Calculated properties

NH2/NH-terminated amorphous Si3N4 (4.3 NH2/nm², 4.3 NH/nm²), reaction N-H* + Mo(NtBu)2(NMe2)2 → N-Mo(NtBu)2(NMe2)* + HNMe2 (Mo(NtBu)2(NMe2)2 = bis(tert-butylimido)bis(dimethylamido)molybdenum) at a full inhibitor layer of butanal (bound by butanal → C4H8O*; 0.9 per nm²), 1.16 nm² of surface per supercell by r2SCAN+rVV10 (remark: one patch of a glass that a learned potential made; the slab has a lower form) -> Bader charge of the reacting H atom at the transition state 0.50 e, Bader charge of the reacting Mo atom at the transition state 2.26 e